First-principles data

Within rev-vdW-DF2, the dissociation of adsorbed BH2F into adsorbed BH2 and F on Ru(0001) is found to have a B–F distance in the transition state, breaking bond of 2.32 Å, a magnitude of the TS imaginary frequency with the slab atoms held fixed of 138 cm^-1, a net Bader charge of the adsorbate at the transition state of -0.64 e and a ZPE correction to Ea,fwd of 0.02 eV.